First-principles data

tetragonal germanium dioxide, vacancy-silicon pair (VO–SiGe), charge 0, C2v symmetry by RPBE at r2SCAN's lattice => smallest bond length r(Si–O) at the defect centre 1.682 angstrom